Q: What does optB88-vdW give for a Sn substitutional on Si (site 2 of 2) in orthorhombic TaTi3Si4 [No. 47] (25% Sn)?
A: The electronic DOS in a window of about ±0.4 eV centered on the Fermi energy is 0.610 states/eV per atom.

Q: What does revPBE give for the theta-Al2O3 (100) surface [No. 12] (17.4 Å film) (remark: doubtful: it includes the strain energy of another functional's geometry)?
A: The surface energy per unit area is 0.46 J m-2.
Measurements on Al2O3 (phase not stated) find a mean surface energy of 0.9 J/m².

Q: What does DFT (PBEsol) give for the tetragonal TiAu2 (001) surface [No. 139] (4.2 Å film)?
A: The magnetic moment per atom is 0.33 Bohr magnetons per atom.

Task: estimate the DFT (PBE) result for rhombohedral NaLiMgC2O6 [No. 146].
Answer: formation enthalpy -1.95 eV atom⁻¹

Q: What does HSE03 give for the cotunnite-type ThS2 (001) surface (17.1 Å film)?
A: The valence band maximum below the vacuum level is 5.40 eV.

Q: What does DFT-LDA give for the (100) surface of MgSiO3 [C2/m] (15.5 Å film)?
A: The electron affinity χ is 3.68 eV.

Q: What does DFT (PBEsol) give for the (11-20) surface of Cs2GeCS [P-6m2] (7.1 Å film) (remark: doubtful: the cells may differ in a second way, such as a distortion that only some of them made, so their differences needn't come from the stated change)?
A: The surface energy per unit area is -0.36 J m-2.

Q: What does HSE06 hybrid DFT give for monoclinic MgScIn5HfO12 [No. 5]?
A: The computed bandgap is 3.08 eV.